DFT results

Calculations on TiFeSi<sub>2</sub> (110) in Pbam with r2SCAN yield a work function Φ of 4.1 eV.
With the study of a defect (r2SCAN, against HSE06's band edges), we obtain for Au<sub>i</sub> in Zn<sub>4</sub>Ga<sub>3</sub>Al<sub>5</sub>O<sub>16</sub> in P1 a ΔH<sub>f</sub> of the defect at E<sub>F</sub> = E<sub>VBM</sub> + E<sub>g</sub>/2 in its most favorable growth limit of 5.38 eV and a mid-gap formation enthalpy ΔH<sub>f</sub> of the Au interstitial (Δμ_Au = 0 relative to the element) of 5.38 eV.